DFT results

| formula | space group | functional | r²SCAN bandgap including SOC [eV] |
|---|---|---|---|
| C6H6BClO2 | P2_1/c, monoclinic | r²SCAN with spin–orbit coupling | 3.98 |